[DFT-PBEsol] W6Mo3Cr3C7N5 [P1, No. 1]: mean distance from C to its 6 nearest neighbours = 2.144 Å
[DFT-r2SCAN] Zr6C4NO [C2/m, No. 12]: mean distance from C to its 6 nearest neighbours = 2.325 Å, mean distance from N to its 6 nearest neighbours = 2.328 Å
[DFT-r2SCAN] titanium vanadium carbide (Ti2V2C3) [C2/m, No. 12]: mean distance from C to its 6 nearest neighbours = 2.091 Å
[DFT-r2SCAN] La6Ga2BC [Cm, No. 8]: mean distance from C to its 6 nearest neighbours = 2.639 Å, mean distance from B to its 6 nearest neighbours = 2.710 Å
[DFT-r2SCAN] Nb2CN [Imm2]: mean distance from C to its 6 nearest neighbours = 2.247 Å
[DFT-r2SCAN] zirconium tantalum carbide (Zr4Ta2C5) [C2/m, No. 12]: mean distance from C to its 6 nearest neighbours = 2.292 Å
[DFT-r2SCAN] Ti10BC5Si4 [P2/m, No. 10]: mean distance from C to its 6 nearest neighbours = 2.138 Å, mean distance from B to its 6 nearest neighbours = 2.162 Å
[DFT-r2SCAN] Zr4CN2 [Imma]: mean distance from C to its 6 nearest neighbours = 2.318 Å